compound & space group & system & theory & remark & result \\
\hline
tetragonal BaTiO$_{3}$ & - & Al interstitial defect (Al$_{\mathrm{i}}$) & r2SCAN with HSE06 band edges + a hydrogenic model with r2SCAN's band mass & the perfect host is probably unstable at 0 K; a lower state may be missing; the host's gap is unsure & transition level above valence band (+3/+2) 3.30 eV; transition level below conduction band (+3/+2) 0.01 eV; transition level above valence band (+2/+1) 3.30 eV; transition level below conduction band (+2/+1) 0.00 eV; transition level above valence band (+1/0) 3.31 eV; transition level below conduction band (+1/0) 0.00 eV \\
MgO & Fm-3m & interstitial Mn & r2SCAN with HSE06 band edges & a lower state may be missing; the guest may have taken a host atom's site; less sure for a partly filled d or f shell; an unsure finite-size correction; the host's gap may be too narrow & transition level above valence band (+4/+3) 0.79 eV; transition level below conduction band (+4/+3) 5.75 eV \\
zinc-blende GaSb & F-43m & Sn on Sb's site & hybrid DFT (HSE06) & an unsure finite-size correction; spin-orbit coupling matters here, and is left out; may be too deep; not checked against measurements & transition level above valence band (0/-1) 0.11 eV; transition level below conduction band (0/-1) 0.77 eV \\
neighbouring upper- and lower-sublayer S vacancies in free-standing monolayer 1T-PtS$_{2}$ & - & - & r2SCAN+rVV10 + spin-orbit coupling & such values missed their lab check & transition level above valence band (+1/0) 0.23 eV; transition level below conduction band (+1/0) 1.79 eV; transition level relative to the vacuum level (+1/0) -6.37 eV; transition level above valence band (0/-1) 1.61 eV; transition level below conduction band (0/-1) 0.40 eV; transition level relative to the vacuum level (0/-1) -4.98 eV \\